Computed values

formula  system  method  remark  result
Zn substituted at the Ta position in non-crystalline Ru<sub>37</sub>Ta<sub>37</sub>N<sub>26</sub>  avg. over sites  RPBE on r2SCAN geometries  not checked against measurements; a learned potential made the glass; only 2 sites gave a value; sites were chosen for an easy hop of the host's atom  solute–vacancy binding energy for an adjacent Ta vacancy (positive = attraction) -0.29 eV
Si substituted at the Ta position in non-crystalline Ni<sub>50</sub>Ta<sub>50</sub>  avg. over sites  r2SCAN meta-GGA  not checked against measurements; a learned potential made the glass; some hops differ from the host atom's; only 2 sites gave a value; sites were chosen for an easy hop of the host's atom  solute–vacancy binding energy for an adjacent Ta vacancy (positive = attraction) -0.13 eV
In substituted at the Ta position in non-crystalline Ta<sub>50</sub>N<sub>32</sub>O<sub>18</sub>  avg. over sites  PBEsol on r2SCAN geometries  not checked against measurements; a learned potential made the glass; some hops differ from the host atom's; sites were chosen for an easy hop of the host's atom  solute–vacancy binding energy for an adjacent Ta vacancy (positive = attraction) 0.30 eV; vacancy-mechanism activation energy referenced to Ta self-diffusion, ΔE<sub>m</sub> − E<sub>b</sub> with E<sub>b</sub> positive for attraction -0.91 eV
Pd substituted at the Ta position in non-crystalline Ta<sub>75</sub>Si<sub>25</sub>  avg. over sites  RPBE on r2SCAN geometries  not checked against measurements; a learned potential made the glass; sites were chosen for an easy hop of the host's atom  solute–vacancy binding energy for an adjacent Ta vacancy (positive = attraction) 0.20 eV; jump barrier into an adjacent tantalum vacancy 0.64 eV; vacancy-mechanism activation energy referenced to Ta self-diffusion, ΔE<sub>m</sub> − E<sub>b</sub> with E<sub>b</sub> positive for attraction -0.01 eV
Ti substituted at the Ta position in non-crystalline Ta<sub>39</sub>Al<sub>14</sub>N<sub>47</sub>  avg. over sites  RPBE on r2SCAN geometries  not checked against measurements; a learned potential made the glass; sites were chosen for an easy hop of the host's atom  solute–vacancy binding energy for an adjacent Ta vacancy (positive = attraction) -0.19 eV; jump barrier into an adjacent tantalum vacancy 0.95 eV; vacancy-mechanism activation energy referenced to Ta self-diffusion, ΔE<sub>m</sub> − E<sub>b</sub> with E<sub>b</sub> positive for attraction -0.30 eV
P substituted at the Ta position in non-crystalline Ta<sub>4</sub>N<sub>5</sub>  avg. over sites  PBEsol on r2SCAN geometries  not checked against measurements; a learned potential made the glass; only 1 site gave a value; sites were chosen for an easy hop of the host's atom  solute–vacancy binding energy for an adjacent Ta vacancy (positive = attraction) 0.02 eV; vacancy-mechanism activation energy referenced to Ta self-diffusion, ΔE<sub>m</sub> − E<sub>b</sub> with E<sub>b</sub> positive for attraction 0.25 eV
Y substituted at the Ta position in non-crystalline Ta<sub>75</sub>Si<sub>25</sub>  avg. over sites  PBEsol on r2SCAN geometries  not checked against measurements; a learned potential made the glass; only 1 site gave a value; sites were chosen for an easy hop of the host's atom  solute–vacancy binding energy for an adjacent Ta vacancy (positive = attraction) 0.92 eV; jump barrier into an adjacent tantalum vacancy 0.35 eV; vacancy-mechanism activation energy referenced to Ta self-diffusion, ΔE<sub>m</sub> − E<sub>b</sub> with E<sub>b</sub> positive for attraction -1.33 eV